{"compound": "AlVCl4I2", "space_group": "C2/m", "method": "CAM-B3LYP", "computed band gap [eV]": 5.43}
{"compound": "MgZn2S3", "space_group": "I-4m2", "method": "SevenNet-l3i5 (machine-learned potential)", "volume [Å³/atom]": 21.2}
{"compound": "In2Au2Al3Sb7", "space_group": "R3m", "system": "in the In2Ga2Al3Sb7 lattice", "method": "HSE", "computed band gap [eV]": 0.00}
{"compound": "C8H6O4", "space_group": "P-1", "system": "P = 1 GPa", "method": "HSE06+D3(BJ)", "lowest optical phonon at the zone centre (negative if imaginary) [cm⁻¹]": 68.94}
{"compound": "PdSi2", "space_group": "Pnnm", "method": "OFR2", "formation energy [eV/atom]": -0.22}
{"compound": "Ti5VAg8", "space_group": "Cmmm", "system": "(001) biaxial strain, ε = -2.4%", "method": "PBEsol+DMFT", "remark": "not the ground state", "largest lasting moment of a d shell in the paramagnet [μB]": 2.669, "largest instantaneous moment of a d shell [μB]": 3.055}
{"compound": "IrHgO4", "space_group": "P2/m", "method": "r²SCAN", "computed band gap [eV]": 0.00}
{"compound": "As4Se2S3", "space_group": "C2/c", "method": "HSE06+D3(BJ)", "computed smallest direct gap [eV]": 1.587, "median energy of the optical transitions [eV]": 4.739}
{"compound": "Ag3AsS4", "space_group": "I-42m", "method": "r²SCAN", "formation energy [eV/atom]": -0.15}
{"compound": "WGe2", "space_group": "Pnma", "method": "GGA-PBEsol", "density of states within about 0.4 eV of the Fermi level [states/eV per atom]": 0.140}
{"compound": "Eu2SnSeTe2", "space_group": "Immm", "method": "PET-OMat-S (machine-learned potential)", "lowest optical phonon at the zone centre (negative if imaginary) [cm⁻¹]": -53.97}
{"compound": "NaCdF3", "space_group": "R3c", "method": "GGA-PBEsol", "elastic constant C33 [GPa]": 66.68, "elastic constant C44 [GPa]": 24.17, "Poisson's ratio (Hill average)": 0.342, "longitudinal speed of sound in a polycrystal [km/s]": 4.348, "transverse speed of sound in a polycrystal [km/s]": 2.133, "elastic Debye temperature [K]": 293.7}